{"formula": "Sc3ZrGa12", "sg": "P4/mmm, #123", "case": "Nb at the Sc position (Nb_Sc) (site 2 of 2), 1/6 substitution", "xc": "DFT (PBEsol)", "average DOS within approximately ±0.4 eV of the Fermi level [states/eV per atom]": 0.383}
{"formula": "Mg6LaSc", "sg": "P4/mmm, #123", "case": "neutral missing Mg atom (v_Mg) (next to 2 La, 10 Mg and 2 Sc), cell size N_atoms = 32", "xc": "HISS", "average DOS within approximately ±0.4 eV of the Fermi level [states/eV per atom]": 0.476}
{"formula": "CaRu2BSnSi", "sg": "P4mm, #99", "xc": "DFT-LDA", "average DOS within approximately ±0.4 eV of the Fermi level [states/eV per atom]": 0.305, "mixing energy relative to CaRu2BSi2 and CaRu2BSn2 in the P4/mmm structure [meV atom⁻¹]": -34.41}
{"formula": "B5N4As", "sg": "Imm2, #44", "xc": "TASK", "average DOS within approximately ±0.4 eV of the Fermi level [states/eV per atom]": 0.015}
{"formula": "CoAu2CuSn4", "sg": "P2/m", "xc": "optB88-vdW", "average DOS within approximately ±0.4 eV of the Fermi level [states/eV per atom]": 0.496}
{"formula": "Nb", "sg": "P63/mmc", "case": "V substituting for Nb (16-fold site), 1 in 36", "xc": "optB88-vdW", "average DOS within approximately ±0.4 eV of the Fermi level [states/eV per atom]": 0.912}
{"formula": "Ga4AlN2P3", "sg": "R3m, #160", "case": "Ge at the Ga position (Ge_Ga) (site 3 of 4), 1/12 substitution", "xc": "DFT (r2SCAN)", "average DOS within approximately ±0.4 eV of the Fermi level [states/eV per atom]": 0.080}
{"formula": "AgSnBi", "sg": "F-43m, #216", "case": "Au at the Ag position (Au_Ag), 25% Au doping", "xc": "WC", "remark": "doubtful", "average DOS within approximately ±0.4 eV of the Fermi level [states/eV per atom]": 0.355}